HSE06 gives Ca8Co in Fm-3m a polycrystalline longitudinal sound velocity of 4.028 km s⁻¹, a v_t (polycrystal) of 2.183 km s⁻¹ and a Debye characteristic temperature from elastic data of 213.9 K.

PBEsol+D3(BJ) predicts that zinc-blende MgSe in F-43m (+3.38% shear strain between [001] and [110]) has an electron band mass of 0.19 m₀.

r²SCAN gives W₅Mo₇ in P2/m ((001) in-plane biaxial strain of +2%) a maximum distance from Mo to its first-shell neighbors of 2.796 angstrom and a strain along the (001) plane normal of -1.584 %.

HSE06 gives CoRh4 in I4/m a mean density of states in a window of roughly ±0.2 eV centred on E_F of 0.697 states/eV per atom, a near-E_F spin polarization of 4.26 %, an arithmetic mean of the Voigt and Reuss shear moduli of 115.5 GPa, a VRH-averaged elastic modulus E of 294.7 GPa, a second-order elastic constant C11 of 362.1 GPa and a second-order elastic constant C12 of 147.6 GPa.